Simulation summary

Q: What does DFT-HSE06 give for the divacancy in Si (M_tot = 1 μ_B at q = -1, M_tot = 0 μ_B at q = -2) (remark: the spin is unsure; may be a broken-symmetry spin state; such energies were too low in their lab check)?
A: The vertical optical ionization energy, electron to the conduction band, initial charge state -2 is 0.35 eV and the Eem^vert (h⁺ capture, initial q = -2) is 0.79 eV.

Q: What does HISS give for interstitial O in alpha-quartz SiO2 (space group P3221) (net spin 0 μB at charge 0 and 1 μB at charge -1) (remark: a lower electronic state was found; such values missed their lab check)?
A: The vertical optical ionization energy, electron to the conduction band, initial charge state -1 is 8.13 eV and the Eem^vert (h⁺ capture, initial q = -1) is 0.84 eV.

Task: estimate the HISS result for a Rh-for-Hf substitution in m-HfO2 (M_tot = 1 μ_B at q = -4, M_tot = 0 μ_B at q = -5) (remark: one charge is never the lowest (negative U); such values missed their lab check).
Answer: vertical optical ionization energy, electron to the conduction band, initial charge state -5 1.75 eV

Q: What does HISS give for Ga on Al's site in alpha-Al2O3 (space group R-3c) (net spin 1 μB at charge -1 and 0 μB at charge -2) (remark: one charge is never the lowest (negative U); such values missed their lab check)?
A: The vertical optical ionization energy, electron to the conduction band, initial charge state -2 is 3.37 eV and the Eem^vert (h⁺ capture, initial q = -2) is 6.08 eV.

Task: estimate the DD-r2SCAN result for the Ru interstitial in GaN (M_tot = 0 μ_B at q = +2, M_tot = 1 μ_B at q = +1) (remark: one charge is never the lowest (negative U); such values missed their lab check).
Answer: vertical optical ionization energy, electron to the conduction band, initial charge state +1 1.89 eV, Eem^vert (h⁺ capture, initial q = +1) 1.80 eV and Franck-Condon photoionization energy for hole release from charge +2 3.65 eV

Task: estimate the DFT-r2SCAN result for a P-for-N substitution in β-Si3N4 (3-fold Si-coordinated N site, mean distance 1.74 Å, total magnetic moment 1 μB for q = -1 and 0 μB for q = -2, metastable configuration for q = -2) (remark: one charge is never the lowest (negative U); such energies were too low in their lab check).
Answer: vertical optical ionization energy, electron to the conduction band, initial charge state -2 2.33 eV and Eem^vert (h⁺ capture, initial q = -2) 2.66 eV

Task: estimate the DD-r2SCAN result for F on C's site in 4H-SiC (space group P63mc) (on the quasi-cubic site of C, net spin 1 μB at charge 0 and 0 μB at charge -1, in a metastable form at charge -1) (remark: such values missed their lab check).
Answer: vertical optical ionization energy, electron to the conduction band, initial charge state -1 0.76 eV and Eem^vert (h⁺ capture, initial q = -1) 2.74 eV

Task: estimate the DFT-r2SCAN result for an Os-for-Zr substitution in monoclinic ZrO2 (space group P21/c) (net magnetization 1 μB (q = -3), 0 μB (q = -4), metastable geometry for q = -3) (remark: one charge is never the lowest (negative U); such energies were too low in their lab check).
Answer: vertical optical ionization energy, electron to the conduction band, initial charge state -4 1.63 eV